Relaxed structures from a DFT study of these cases:
- MoO2Cl2 adsorbed on a full inhibitor layer of aniline (bound by aniline + OH* → C6H6N* + H2O; 3.6 per nm²) on wurtzite CoO(0001) with 5.7 bridging OH per nm² (a model of cobalt's native oxide)
- the reaction MoO2Cl2 → MoO2Cl* + Cl* at a full inhibitor layer of aniline (bound by aniline + OH* → C6H6N* + H2O; 3.6 per nm²) on wurtzite CoO(0001) with 5.7 bridging OH per nm² (a model of cobalt's native oxide)
- the reaction O-H* + MoO2Cl2 → O-MoO2Cl* + HCl at a full inhibitor layer of aniline (bound by aniline + OH* → C6H6N* + H2O; 3.6 per nm²) on wurtzite CoO(0001) with 5.7 bridging OH per nm² (a model of cobalt's native oxide)
- the reaction [C6H5N]H* + MoO2Cl2 → [C6H5N]MoOCl2(OH)* at a full inhibitor layer of aniline (bound by aniline + OH* → C6H6N* + H2O; 3.6 per nm²) on wurtzite CoO(0001) with 5.7 bridging OH per nm² (a model of cobalt's native oxide)
- MoO2Cl2 adsorbed on a full inhibitor layer of aniline (bound by aniline + OH* → C6H6N* + H2O; 3.6 per nm²), less one molecule per cell, on wurtzite CoO(0001) with 5.7 bridging OH per nm² (a model of cobalt's native oxide)
- the reaction MoO2Cl2 → MoO2Cl* + Cl* at a full inhibitor layer of aniline (bound by aniline + OH* → C6H6N* + H2O; 3.6 per nm²), less one molecule per cell, on wurtzite CoO(0001) with 5.7 bridging OH per nm² (a model of cobalt's native oxide)
- the reaction [C6H6N]* + MoO2Cl2 → Cl* + [C6H6N]MoO2Cl at a full inhibitor layer of aniline (bound by aniline + OH* → C6H6N* + H2O; 3.6 per nm²), less one molecule per cell, on wurtzite CoO(0001) with 5.7 bridging OH per nm² (a model of cobalt's native oxide)
- the reaction O-H* + MoO2Cl2 → O-MoO2Cl* + HCl at a full inhibitor layer of aniline (bound by aniline + OH* → C6H6N* + H2O; 3.6 per nm²), less one molecule per cell, on wurtzite CoO(0001) with 5.7 bridging OH per nm² (a model of cobalt's native oxide)

They can include metastable forms and reference structures, such as a clean host or a free molecule. Learned potentials proposed many of the starting structures, and made any amorphous part.

A slab (C24Cl2Co48H36MoN4O54), relaxed in r2SCAN+rVV10 with the first 40 atoms held:
169
Lattice="12.7368 0 0 -6.3684 11.0304 0 0 0 27.5" pbc="T T F"
H 1.754 0.906 6
H 8.122 0.905 6.001
H 0.161 3.662 6
H 6.529 3.664 6.001
H -1.429 6.42 6.001
H 4.937 6.42 6
H -3.023 9.176 6.001
H 3.343 9.177 6.001
O 1.616 0.841 6.953
O 7.983 0.842 6.953
O 4.662 0.851 7.036
O 11.029 0.853 7.035
O 0.023 3.599 6.952
O 3.07 3.609 7.035
O 6.391 3.6 6.953
O 9.437 3.61 7.036
O -1.568 6.356 6.953
O 1.477 6.366 7.035
O 4.799 6.357 6.953
O 7.845 6.368 7.035
O -3.161 9.113 6.953
O -0.115 9.124 7.035
O 3.206 9.114 6.953
O 6.253 9.125 7.036
Co -0.131 1.685 7.573
Co 6.237 1.686 7.574
Co -1.722 4.443 7.574
Co 4.645 4.444 7.574
Co -3.314 7.199 7.574
Co 3.053 7.201 7.574
Co -4.906 9.958 7.574
Co 1.461 9.959 7.574
Co 3.227 1.888 7.74
Co 9.595 1.89 7.74
Co 1.635 4.645 7.739
Co 8.002 4.647 7.74
Co 0.044 7.403 7.741
Co 6.411 7.405 7.739
Co -1.549 10.16 7.74
Co 4.818 10.162 7.739
O -0.069 1.828 9.53
O 6.4 1.871 9.493
O -1.696 4.617 9.544
O 4.723 4.553 9.512
O 3.158 7.274 9.513
O -3.154 7.42 9.515
O 1.535 10.099 9.521
O -4.841 10.109 9.559
O 3.106 1.762 9.681
O 9.581 1.875 9.683
O 1.506 4.565 9.686
O 7.978 4.649 9.679
O 0.011 7.368 9.722
O 6.361 7.364 9.689
O -1.582 10.127 9.696
O 4.786 10.052 9.665
Co 3.133 9.138 10.102
Co 7.969 0.92 10.171
Co 4.814 0.985 10.237
Co -0.145 3.647 10.196
Co 3.139 3.636 10.223
Co 6.355 3.699 10.152
Co -1.638 6.437 10.24
Co 4.758 6.389 10.183
Co -3.238 9.234 10.233
Co 1.458 0.89 10.299
Co 11.122 0.869 10.335
Co 1.602 6.413 10.344
Co 8.013 6.511 10.286
Co 9.508 3.685 10.442
Co 0.001 9.22 10.389
Co 6.368 9.188 10.439
O 3.079 8.96 11.997
O 8.013 0.809 12.071
O -0.228 3.67 12.134
O 6.393 3.713 12.076
O 4.812 6.257 12.107
O 11.085 0.668 12.207
O 4.943 1.158 12.167
O 3.106 3.609 12.184
O -1.564 6.42 12.208
O 8.133 6.665 12.216
O -3.15 9.281 12.183
O 1.366 1.007 12.261
O 1.628 6.321 12.327
O 9.342 3.71 12.374
O -0.065 9.245 12.417
O 6.446 9.176 12.4
Co 4.74 4.465 12.703
Co 3.102 1.779 12.795
Co 6.637 1.918 12.813
Co 1.439 4.429 12.776
Co 3.28 7.239 12.797
Co 1.685 10.054 12.773
Co -1.622 10.363 12.778
Co -1.756 4.568 12.869
Co 7.805 4.83 12.852
Co 0.037 7.335 12.861
Co -3.018 7.501 12.929
Co -0.295 1.837 13.009
Co 6.347 7.22 13.003
Co 4.642 9.894 12.966
Co -4.731 10.228 12.967
Co 9.472 1.571 13.344
O 3.356 0.231 13.999
O 4.628 8.042 14.042
O 3.079 10.645 14.095
H 5.45 3.519 14.207
O 11.083 2.083 14.372
N 7.744 2.34 14.425
H 8.17 3.27 14.44
N 6.899 5.768 14.422
H 7.647 8.216 14.497
Cl 1.253 3.259 14.73
O -1.711 4.839 14.766
H 0.553 5.932 14.768
N 0.146 6.873 14.831
H -1.624 8.55 14.798
H -1.567 2.892 14.893
H 3.214 0.264 14.951
C 5.123 4.2 15.007
H 7.629 6.224 14.969
N -2.472 8.002 14.958
H 4.475 7.985 14.993
H 2.963 10.489 15.04
C -4.72 8.953 15.202
H 5.611 1.019 15.34
C 5.969 5.274 15.335
H 0.057 9.536 15.335
H 6.111 9.928 15.388
C 1.047 7.631 15.623
C -3.39 8.873 15.622
H 3.644 2.8 15.663
C -5.596 9.9 15.733
C 7.46 2.031 15.761
C 0.863 9.001 15.832
C 4.237 3.66 15.939
Mo -1.662 6.237 15.881
C 6.298 1.338 16.123
H 2.27 5.928 16.12
C 2.124 6.996 16.256
H 9.22 3 16.522
C 5.848 5.81 16.628
C -2.971 9.72 16.647
C 1.718 9.708 16.673
C -5.148 10.787 16.705
C 8.317 2.462 16.789
H 1.555 10.762 16.836
Cl 8.986 5.998 16.924
H 6.464 6.656 16.907
H -1.951 9.646 17.013
H 0.558 0.519 17.096
C 2.972 7.713 17.086
C 4.163 4.174 17.22
C -3.843 10.67 17.175
O -0.752 6.053 17.283
C 2.777 9.071 17.301
C 5.996 1.114 17.459
C 4.999 5.235 17.558
H 3.78 7.199 17.581
H 5.079 0.603 17.72
H 2.872 0.304 17.958
H 3.497 3.736 17.953
H 3.433 9.627 17.961
C 8.01 2.23 18.12
C 6.843 1.555 18.468
H 4.984 5.627 18.57
H 8.683 2.59 18.89
H 6.596 1.38 19.507

A slab (C18ClCo48H30N3O52), relaxed in r2SCAN+rVV10 with the first 40 atoms held:
152
Lattice="12.7368 0 0 -6.3684 11.0304 0 0 0 27.5" pbc="T T F"
H 1.754 0.906 6
H 8.122 0.905 6.001
H 0.161 3.662 6
H 6.529 3.664 6.001
H -1.429 6.42 6.001
H 4.937 6.42 6
H -3.023 9.176 6.001
H 3.343 9.177 6.001
O 1.616 0.841 6.953
O 7.983 0.842 6.953
O 4.662 0.851 7.036
O 11.029 0.853 7.035
O 0.023 3.599 6.952
O 3.07 3.609 7.035
O 6.391 3.6 6.953
O 9.437 3.61 7.036
O -1.568 6.356 6.953
O 1.477 6.366 7.035
O 4.799 6.357 6.953
O 7.845 6.368 7.035
O -3.161 9.113 6.953
O -0.115 9.124 7.035
O 3.206 9.114 6.953
O 6.253 9.125 7.036
Co -0.131 1.685 7.573
Co 6.237 1.686 7.574
Co -1.722 4.443 7.574
Co 4.645 4.444 7.574
Co -3.314 7.199 7.574
Co 3.053 7.201 7.574
Co -4.906 9.958 7.574
Co 1.461 9.959 7.574
Co 3.227 1.888 7.74
Co 9.595 1.89 7.74
Co 1.635 4.645 7.739
Co 8.002 4.647 7.74
Co 0.044 7.403 7.741
Co 6.411 7.405 7.739
Co -1.549 10.16 7.74
Co 4.818 10.162 7.739
O -0.009 1.865 9.51
O 6.41 1.872 9.508
O -1.662 4.596 9.527
O 4.763 4.553 9.522
O -3.219 7.338 9.547
O 3.13 7.354 9.53
O -4.812 10.143 9.529
O 1.51 10.125 9.531
O 3.123 1.814 9.674
O 9.538 1.822 9.671
O 1.623 4.592 9.694
O 7.908 4.63 9.679
O 6.335 7.384 9.681
O -1.631 10.072 9.676
O 4.713 10.082 9.67
O -0.019 7.323 9.755
Co 4.716 6.4 10.132
Co 4.805 0.951 10.151
Co -0.054 3.692 10.152
Co -3.279 9.174 10.229
Co 3.076 9.196 10.221
Co 1.508 0.915 10.297
Co 7.934 0.91 10.279
Co 11.164 0.925 10.265
Co 3.218 3.65 10.331
Co 6.335 3.662 10.281
Co 9.494 3.674 10.294
Co -1.685 6.391 10.271
Co 7.932 6.467 10.334
Co -0.015 9.222 10.346
Co 6.356 9.252 10.315
Co 1.622 6.42 10.356
O 4.854 1.011 12.062
O -0.053 3.76 12.076
O 4.731 6.3 12.063
O 3.01 9.109 12.142
O 7.983 0.864 12.207
O 11.213 0.871 12.167
O 1.461 0.961 12.243
O 6.357 3.633 12.226
O 9.348 3.631 12.213
O -3.242 9.114 12.165
O 3.233 3.63 12.299
O -1.651 6.315 12.284
O 7.841 6.503 12.297
O -0.053 9.226 12.346
O 6.424 9.324 12.258
O 1.619 6.377 12.408
Co -0.047 7.334 12.53
Co 6.193 7.441 12.724
Co -1.716 10.203 12.703
Co -1.707 4.435 12.804
Co 1.562 4.463 12.836
Co 3.264 7.351 12.837
Co 3.161 1.753 12.869
Co 6.412 1.79 12.904
Co 4.829 4.58 12.88
Co 4.677 10.067 12.886
Co 9.572 1.765 13.019
Co -0.105 1.923 12.956
Co 7.87 4.646 12.961
Co -3.242 7.324 12.953
Co -4.707 10.194 13.027
Co 1.619 10.15 13.098
O 3.423 0.133 13.992
O 4.725 8.128 13.995
O 11.018 2.861 14.069
O 3.348 10.988 14.075
H 7.348 8.245 14.478
H -0.389 10.401 14.523
Cl 1.343 2.971 14.684
H 5.277 3.617 14.723
N 6.858 1.853 14.797
N -2.893 7.597 14.85
N 7.625 4.936 14.886
H 4.736 7.967 14.946
H 3.341 0.077 14.951
H -1.51 2.871 15.006
H 3.281 10.929 15.033
C 5.213 4.653 15.08
C -4.837 8.981 15.059
C 0.517 10.499 15.122
H 7.209 2.733 15.174
H 8.378 5.498 15.279
H -2.011 7.359 15.29
H 6.188 10.253 15.32
H 3.106 4.491 15.444
C 6.444 5.309 15.428
C 7.278 0.791 15.504
H 0.68 8.382 15.478
C -3.526 8.612 15.487
C -5.524 10.057 15.631
C 3.999 5.064 15.659
C 1.036 9.369 15.769
C 6.35 6.351 16.392
C 3.938 6.134 16.531
C -2.975 9.368 16.548
C 8.16 0.889 16.615
C -4.925 10.827 16.622
H 7.266 6.839 16.709
C 1.969 9.498 16.788
C 5.139 6.751 16.915
H -1.986 9.115 16.919
H 0.937 0.656 17.04
H 8.443 1.878 16.964
H 2.992 6.437 16.962
C -3.661 10.447 17.086
C 2.307 10.79 17.22
H 2.392 8.629 17.271
H 5.124 7.555 17.644
H -3.193 11.02 17.879
H 2.996 10.907 18.05

A slab (C24Cl2Co48H36MoN4O54), relaxed in r2SCAN+rVV10 with the first 40 atoms held:
169
Lattice="12.7368 0 0 -6.3684 11.0304 0 0 0 27.5" pbc="T T F"
H 1.754 0.906 6
H 8.122 0.905 6.001
H 0.161 3.662 6
H 6.529 3.664 6.001
H -1.429 6.42 6.001
H 4.937 6.42 6
H -3.023 9.176 6.001
H 3.343 9.177 6.001
O 1.616 0.841 6.953
O 7.983 0.842 6.953
O 4.662 0.851 7.036
O 11.029 0.853 7.035
O 0.023 3.599 6.952
O 3.07 3.609 7.035
O 6.391 3.6 6.953
O 9.437 3.61 7.036
O -1.568 6.356 6.953
O 1.477 6.366 7.035
O 4.799 6.357 6.953
O 7.845 6.368 7.035
O -3.161 9.113 6.953
O -0.115 9.124 7.035
O 3.206 9.114 6.953
O 6.253 9.125 7.036
Co -0.131 1.685 7.573
Co 6.237 1.686 7.574
Co -1.722 4.443 7.574
Co 4.645 4.444 7.574
Co -3.314 7.199 7.574
Co 3.053 7.201 7.574
Co -4.906 9.958 7.574
Co 1.461 9.959 7.574
Co 3.227 1.888 7.74
Co 9.595 1.89 7.74
Co 1.635 4.645 7.739
Co 8.002 4.647 7.74
Co 0.044 7.403 7.741
Co 6.411 7.405 7.739
Co -1.549 10.16 7.74
Co 4.818 10.162 7.739
O 6.339 1.843 9.532
O -0.092 1.882 9.514
O -3.108 7.412 9.495
O 3.246 7.374 9.493
O -4.873 10.143 9.538
O 1.502 10.077 9.529
O -1.709 4.562 9.554
O 4.681 4.579 9.555
O 3.173 1.81 9.715
O 9.483 1.861 9.675
O 1.561 4.551 9.68
O 7.937 4.611 9.679
O -0.029 7.307 9.681
O 6.376 7.376 9.7
O -1.577 10.146 9.684
O 4.805 10.078 9.675
Co 3.132 9.209 10.141
Co -3.241 9.252 10.126
Co 7.903 0.884 10.231
Co 1.474 0.956 10.183
Co -0.112 3.693 10.24
Co 6.304 3.68 10.174
Co 1.65 6.446 10.154
Co 4.768 6.415 10.234
Co 8.047 6.49 10.199
Co 11.078 0.92 10.256
Co -1.64 6.372 10.279
Co 4.804 0.941 10.393
Co 3.135 3.652 10.38
Co 9.484 3.666 10.449
Co -0.039 9.156 10.36
Co 6.369 9.204 10.433
O -3.321 9.338 12.037
O 1.38 1.067 12.141
O 6.332 3.736 12.12
O 1.852 6.508 12.071
O 8.247 6.63 12.119
O 3.107 9.197 12.058
O 7.978 0.73 12.151
O 11.035 0.789 12.155
O -0.02 3.751 12.179
O -1.59 6.268 12.235
O 4.88 6.399 12.197
O -0.208 8.995 12.309
O 4.896 0.985 12.361
O 3.052 3.634 12.41
O 9.295 3.646 12.381
O 6.35 9.167 12.461
Co -0.245 1.895 12.748
Co 4.719 4.573 12.742
Co 1.452 9.943 12.721
Co 3.12 1.733 12.833
Co 6.597 1.913 12.802
Co 7.839 4.838 12.821
Co 0.113 7.099 12.796
Co 6.544 7.246 12.848
Co 3.348 7.449 12.809
Co -2.938 7.598 12.77
Co -4.825 10.274 12.816
Co 1.496 4.759 12.853
Co -1.729 4.426 12.993
Co 4.645 10.058 12.966
Co -1.797 10.129 13.078
Co 9.43 1.613 13.337
O 11.118 2.578 14.04
O 2.886 0.167 14.067
H 5.539 3.723 14.325
N 0.663 5.927 14.37
N 7.073 5.927 14.382
H -1.066 8.151 14.427
O 4.096 8.32 14.39
N -2.019 8.517 14.395
O 3.565 10.961 14.422
N 7.699 2.302 14.469
H 8.039 3.258 14.584
H -1.984 6.23 14.67
O 1.5 9.562 14.671
H 5.949 0.317 14.85
H 1.497 6.236 14.876
H 7.776 6.482 14.87
H 4.683 7.792 14.949
H 2.956 0.1 15.025
H -1.489 2.635 14.994
C 5.198 4.5 15.021
H 0.914 8.91 15.073
C -1.567 5.411 15.244
C -0.173 5.229 15.261
C 6.076 5.568 15.293
H -4.505 9.067 15.33
C 6.133 0.915 15.741
C 7.068 1.956 15.68
H 3.584 3.273 15.71
C -2.446 8.54 15.732
Mo 3.135 9.914 15.826
C 4.186 4.152 15.921
C -2.392 4.715 16.13
H 9.281 4.93 16.123
C -3.764 8.852 16.097
H 1.425 4.154 16.204
C 0.352 4.305 16.18
C 5.898 6.267 16.496
H -0.514 7.971 16.505
H 6.568 7.086 16.735
Cl 5.291 9.742 16.742
H 7.975 3.527 16.828
C -1.537 8.236 16.759
C 5.438 0.637 16.91
C 7.275 2.701 16.85
Cl 2.311 7.911 16.891
H -1.644 10.852 16.927
C -0.478 3.597 17.034
C -1.864 3.788 17.013
O 2.539 10.986 16.959
C 4.011 4.869 17.089
C 4.884 5.919 17.374
C -4.129 8.899 17.44
H -0.046 2.881 17.724
H 10.232 3.227 17.681
H -5.146 9.163 17.699
H 3.231 4.606 17.793
C 6.583 2.422 18.017
C 5.656 1.387 18.059
C -1.911 8.268 18.09
H 4.766 6.484 18.29
C -3.212 8.612 18.444
H 6.764 3.029 18.897
H -1.176 8.034 18.851
H 5.112 1.166 18.969
H -3.51 8.651 19.484

A slab (C24Co48H36N4O52), relaxed in r2SCAN+rVV10 with the first 40 atoms held:
164
Lattice="12.7368 0 0 -6.3684 11.0304 0 0 0 27.5" pbc="T T F"
H 1.754 0.906 6
H 8.122 0.905 6.001
H 0.161 3.662 6
H 6.529 3.664 6.001
H -1.429 6.42 6.001
H 4.937 6.42 6
H -3.023 9.176 6.001
H 3.343 9.177 6.001
O 1.616 0.841 6.953
O 7.983 0.842 6.953
O 4.662 0.851 7.036
O 11.029 0.853 7.035
O 0.023 3.599 6.952
O 3.07 3.609 7.035
O 6.391 3.6 6.953
O 9.437 3.61 7.036
O -1.568 6.356 6.953
O 1.477 6.366 7.035
O 4.799 6.357 6.953
O 7.845 6.368 7.035
O -3.161 9.113 6.953
O -0.115 9.124 7.035
O 3.206 9.114 6.953
O 6.253 9.125 7.036
Co -0.131 1.685 7.573
Co 6.237 1.686 7.574
Co -1.722 4.443 7.574
Co 4.645 4.444 7.574
Co -3.314 7.199 7.574
Co 3.053 7.201 7.574
Co -4.906 9.958 7.574
Co 1.461 9.959 7.574
Co 3.227 1.888 7.74
Co 9.595 1.89 7.74
Co 1.635 4.645 7.739
Co 8.002 4.647 7.74
Co 0.044 7.403 7.741
Co 6.411 7.405 7.739
Co -1.549 10.16 7.74
Co 4.818 10.162 7.739
O 6.349 1.849 9.535
O -0.123 1.862 9.524
O 3.216 7.342 9.497
O -3.127 7.381 9.513
O 1.499 10.052 9.531
O -4.805 10.177 9.51
O -1.709 4.595 9.551
O 4.687 4.582 9.56
O 3.179 1.816 9.714
O 9.481 1.846 9.691
O 1.543 4.556 9.678
O 7.908 4.627 9.679
O -0.031 7.315 9.69
O 6.356 7.345 9.688
O 4.817 10.087 9.665
O -1.559 10.15 9.679
Co -3.207 9.232 10.119
Co 3.145 9.185 10.098
Co 7.891 0.854 10.219
Co 1.473 0.975 10.173
Co -0.127 3.69 10.217
Co 6.297 3.679 10.205
Co 1.626 6.447 10.227
Co 11.071 0.903 10.301
Co -1.628 6.395 10.334
Co 4.744 6.419 10.268
Co 8.019 6.496 10.259
Co 6.422 9.196 10.318
Co 4.809 0.939 10.384
Co 3.129 3.665 10.354
Co 9.474 3.689 10.387
Co -0.051 9.147 10.403
O 3.198 9.153 12.003
O -3.244 9.325 12.028
O 1.36 1.131 12.133
O 1.816 6.456 12.135
O 7.939 0.636 12.155
O 10.932 0.73 12.245
O -0.083 3.701 12.156
O 6.325 3.7 12.164
O 4.824 6.396 12.222
O 8.159 6.656 12.19
O 9.278 3.707 12.322
O -1.539 6.305 12.298
O 6.528 9.215 12.273
O 4.895 0.994 12.352
O 3.028 3.654 12.384
O -0.239 9.05 12.355
Co 4.703 4.574 12.712
Co 1.533 9.817 12.682
Co -4.727 10.33 12.713
Co 3.122 1.78 12.787
Co -0.305 1.865 12.755
Co 6.582 1.861 12.815
Co 1.428 4.699 12.848
Co 7.802 4.85 12.848
Co -2.96 7.576 12.773
Co 4.761 9.929 12.783
Co -1.747 4.454 12.963
Co 6.463 7.332 12.985
Co 3.301 7.406 12.994
Co 9.347 1.719 13.087
Co 0.168 7.158 13.059
Co -1.76 10.136 13.12
O 2.962 0.216 14.03
O 11.021 2.572 14
O 4.855 8.346 14.061
O 1.775 8.353 14.087
N 7.806 2.236 14.437
H 5.471 3.641 14.403
N 0.577 5.711 14.476
N 7.047 5.816 14.482
N -2.183 8.488 14.481
H 7.941 3.224 14.653
H -1.253 8.136 14.716
H 0.901 10.678 14.729
H -2.035 6.172 14.771
H -4.764 9.188 14.785
H 2.894 0.144 14.987
H 11.078 2.621 14.96
C 5.091 4.469 15.01
H 1.444 5.911 14.975
H 7.693 6.441 14.966
H 4.768 8.311 15.018
H 1.756 8.489 15.039
C -0.298 5.03 15.336
C -1.676 5.322 15.34
C 5.965 5.544 15.296
H 3.298 3.417 15.506
C 7.102 0.232 15.631
C 7.382 1.607 15.611
C 3.918 4.276 15.744
C -2.897 8.56 15.677
C -4.242 8.972 15.716
H 1.198 3.753 16.204
C 0.149 4.024 16.213
C -2.553 4.651 16.193
H 9.134 4.926 16.187
C 5.643 6.352 16.406
H 6.329 7.142 16.689
H 0.035 9.581 16.746
C 7.174 2.324 16.801
H 7.362 3.393 16.812
C 3.577 5.137 16.775
C 0.256 10.641 16.773
H -1.298 7.819 16.913
C -2.31 8.213 16.91
C -4.916 9.133 16.919
H 6.796 9.494 16.902
C -2.095 3.662 17.048
C -0.729 3.361 17.055
C 4.472 6.155 17.116
H 2.669 4.994 17.347
H -0.35 2.588 17.714
H 9.956 3.132 17.697
C 6.41 0.334 17.942
C 6.694 1.696 17.942
H 4.252 6.801 17.96
C -2.998 8.343 18.105
C -4.303 8.828 18.129
H 6.529 2.285 18.838
H -0.346 10.878 18.828
H -2.507 8.063 19.031
H -4.832 8.949 19.065
